formula  case  method  Cp(centroid)–Mn–P angle [deg]
gaseous MnCp(CO)2(PF3)⁻  doublet, anion of: dicarbonyl(cyclopentadienyl)(trifluorophosphine)manganese  ωB97X-D3(BJ)  119